Simulation summary

At the r2SCAN+rVV10 level, the (11$\bar{2}$3) facet of rhombohedral carbonyl sulfide (COS) (No. 160) shows a surface energy σ of 0.15 J/m².
At the r²SCAN level, the (001) surface of Zr3GaN (Cmcm) shows a surface energy σ of 2.07 J/m².
According to r²SCAN, the (110) monoclinic Ca$_{11}$Mg$_{21}$Na$_2$O$_{36}$Pt$_2$ surface (No. 8) (remark: may be polar) has a surface energy σ of 1.85 J/m².
At the r2SCAN+rVV10 level, the (102) tetragonal AsCu$_3$S$_4$ surface shows a surface energy σ of 0.51 J/m².